First-principles data

Formula, Symmetry, Case, Method, Remark, Atomic f spin population ρ_f (PAW sphere) [electrons]
hafnium oxide (HfO2), Pca2_1, "Sr-on-Hf substitution paired with H at an interstitial site (Sr_Hf–H_i), charge 0, spin 1/2, about C1 symmetry, nucleus: Sr with 7 O at 2.32 to 2.49 Å and 1 H at 2.41 Å, part of the defect, 2.32 Å from the atom with the most spin", HSE, this charge is never the stable one; the electron may be partly the host's own, 0.003